Calculated properties

According to RPBE//rev-vdW-DF2, MoOCl4 on NH/Mo(110) at a precoverage of 10.7 NH/nm² (cell cross-section 1.12 nm^2) (remark: the same calculation in rev-vdW-DF2 missed its lab check on clean surfaces; the layer rearranges into a higher form than its reference, and a lower one may exist; an adsorbed state may be short-lived; it may split as it lands) has a change in adsorption energy from the clean surface (positive if weaker) of 2.74 eV.
At the rev-vdW-DF2//PBE0-D3(BJ) level, the gas-phase reaction AlH(N(CH3)2)2 → AlH(N(CH3)2)(CH3N) + CH3 (remark: not checked against measurements) shows a reaction enthalpy at 298 K of 355.4 kJ/mol.
According to PBEsol, sphalerite-type GaN with Lu occupying 25% of the cation sublattice (fully relaxed, single Ga36Lu12N48 SQS) (remark: not checked against measurements) has an energy relative to the wurtzite phase of 57.2 meV per formula unit.
According to rev-vdW-DF2, the band of the rock of CH3 bonded to O (2 modes per cell) at the reacting site after the step O-H* + Hf(MeCp)2Me(OMe) → O-Hf(MeCp)2(OMe)* + CH4 on hydroxylated α-Al2O3(0001), with 15.3 bridging OH per nm² (1.4 nm² cell) (remark: such values missed their lab check in r2SCAN+rVV10; the product may have lower forms) has a harmonic wavenumber (intensity-weighted mean) of 1154 cm-1.